Computed values

rev-vdW-DF2//r2SCAN+rVV10 predicts that the reaction Ru(tmm)(CO)3 → Ru(CO)3* + tmm* (Ru(tmm)(CO)3 = tricarbonyl(trimethylenemethane)ruthenium) at a full inhibitor layer of 1,3-diisopropylimidazol-2-ylidene (bound by IiPr → IiPr*; 1.3 per nm²) on clean Cu(111) surface (1.48 nm² cell) (remark: not checked against measurements) has a reaction energy (from the separated reactants to the adsorbed products) of 0.00 eV.

rev-vdW-DF2//r2SCAN+rVV10 gives the reaction NiCp2 → Ni(C5H5)* + C5H5* (NiCp2 = bis(cyclopentadienyl)nickel) at a full inhibitor layer of butanethiol (bound by BuSH → C4H9S* + ½ H2; 5.6 per nm²) on bare TiN(100) slab (1.78 nm² cell) (remark: not checked against measurements; from a constrained structure, not a true saddle; the inhibitors move aside, over an unknown barrier; the reference layer relaxed to a lower form) a transition-state energy (relative to the separated reactants) of 6.36 eV, an activation barrier (from the adsorbed state) of 6.71 eV and a shift of the transition-state energy by the inhibitor (inhibited less uninhibited surface, each at its best site) of 7.87 eV.

rev-vdW-DF2//r2SCAN+rVV10 predicts that the reaction MoO2Cl2 → MoO2Cl2* (between the inhibitors) at a full inhibitor layer of ethanol (bound by EtOH → C2H5O* + ½ H2; 6.7 per nm²), less one molecule per cell, on bare W(110) (1.48 nm² cell) (remark: not checked against measurements; the adsorbed precursor is ionized, so this holds only at about one per cell; the inhibitors move aside, over an unknown barrier; the reference layer relaxed to a lower form; the top may be a constrained point on the way into the layer) has an activation barrier (from the adsorbed state) of 0.56 eV.

r2SCAN+rVV10 gives H2O adsorbed on a full inhibitor layer of CF3COOH (bound by CF3COOH + OH* → C2O2F3* + H2O; 3.4 per nm²) on OH-terminated amorphous SiO2 (4.1 OH nm⁻²) (1.45 nm² cell) (remark: this method missed its lab check on layers' densities and losses; one patch of a glass that a learned potential made; the slab has a lower form) a molecular adsorption energy (negative if bound) of -0.62 eV.

transition-state theory on optB88-vdW//r2SCAN+rVV10 predicts that the reaction Hf(NMe2)4 → C8H23HfN4* + H* (by C-H scission; Hf(NMe2)4 = tetrakis(dimethylamido)hafnium) at a full inhibitor layer of butylsilane (bound by SiH3(nBu) → SiC4H10* + H2; 6.3 per nm²) on clean Ru(0001) surface (1.57 nm² cell, gas at 10 Pa) (remark: not checked against measurements; a surface atom is drawn up, over an unknown barrier; from a constrained structure, not a true saddle; the final products' energy is unknown; the inhibitors move aside, over an unknown barrier; the reference layer relaxed to a lower form; with estimated vibrations) has a log10 of the net rate per site in s⁻¹, ignoring competing reactions (150 °C) of -83.6, a log10 of the net rate per site in s⁻¹, ignoring competing reactions (250 °C) of -68.9 and a log10 of the net rate per site in s⁻¹, ignoring competing reactions (350 °C) of -58.9.

transition-state theory on HSE06-D3(BJ)//r2SCAN+rVV10 predicts that the reaction O-H* + LaCp3 → O-La(C5H5)2* + CpH (LaCp3 = tris(cyclopentadienyl)lanthanum) at a full inhibitor layer of aniline (bound by aniline + OH* → C6H6N* + H2O; 4.2 per nm²), less one molecule per cell, on OH-terminated amorphous HfO2 (6.7 OH nm⁻²) (1.19 nm² cell, gas at 10 Pa) (remark: not checked against measurements; a surface atom is drawn up, over an unknown barrier; an unconfirmed saddle; one patch of a glass that a learned potential made; with estimated vibrations) has a log10 of the net rate per site in s⁻¹, ignoring competing reactions (150 °C) of -14.9, a log10 of the net rate per site in s⁻¹, ignoring competing reactions (250 °C) of -12.4 and a log10 of the net rate per site in s⁻¹, ignoring competing reactions (350 °C) of -10.8.

transition-state theory on r2SCAN+rVV10 gives (cyclopentadienyl)tris(dimethylamido)hafnium adsorbed on β-Si3N4(0001) with 6.0 Cl and 6.0 NH per nm² (1.50 nm² cell, gas at 10 Pa) (remark: not checked against measurements) a log10 of the equilibrium fractional coverage by the intact molecule, ignoring reactions (250 °C) of -9.8.

r2SCAN+rVV10 predicts that H2 adsorbed on Si(100)-(2×1), with one H on each dimer atom, carrying the product of Mo(MeCp)(CO)2(NO) → Mo(MeCp)(CO)(NO)* + CO (1.18 nm² cell) has a shortest distance from the molecule's H to the surface's O of 2.70 Å.

transition-state theory on r2SCAN+rVV10 predicts that the reaction SiCl4 → SiCl3* + Cl* (opening one of the surface's Si-Ge bonds) on Cl-terminated Si0.5Ge0.5(100)-(2×1) (one Cl per dimer atom) (1.22 nm² cell, gas at 10 Pa) (remark: this method missed its lab check on sticking probabilities; one random arrangement of the alloy; the product can fall back, so it assumes a further step that takes 1 s) has a log10 of the net rate per site in s⁻¹, ignoring competing reactions (150 °C) of -34.3, a log10 of the net rate per site in s⁻¹, ignoring competing reactions (250 °C) of -27.7, a log10 of the net rate per site in s⁻¹, ignoring competing reactions (350 °C) of -24.5 and a log10 of the net rate per site in s⁻¹, ignoring competing reactions (450 °C) of -22.9.

optB88-vdW//r2SCAN+rVV10 predicts that the reaction HfCl4 → HfCl3* + Cl* at a full inhibitor layer of butanethiol (bound by BuSH + OH* → C4H9S* + H2O; 5.5 per nm²), less one molecule per cell, on (0001) facet of wurtzite-type ZnO bearing 5.6 bridging hydroxyl (OH) groups per square nanometer (1.44 nm² cell) (remark: not checked against measurements; in the adsorbed product the ligand only bridges to the surface; other bonds change too; the polar slab has an unscreened field) has a reaction energy (from the separated reactants to the adsorbed products) of -1.22 eV.